Computed values

With r²SCAN, we obtain for Mn₂CoGe (No. 216) (sheared by +4.5% between the [110] and [001] axes) (remark: doubtful: the run may have ended in a false, metastable or unconverged electronic or spin state) an average nearest-neighbor distance of 2.504 Å, a shortest Co nearest-neighbour distance of 2.486 Å and a longest center-to-vertex distance in the Co coordination polyhedron of 2.682 Å.